DFT results

Ca2PtAu (space group P4/mmm), In_{Au} defect, on 1 of 8 sublattice sites by r2SCAN+SOC → DOS near E_F (about ±0.4 eV) 0.434 states/eV per atom
B2 VRu, In_{V} defect, on 1 of 16 sublattice sites by r²SCAN → DOS near E_F (about ±0.4 eV) 1.339 states/eV per atom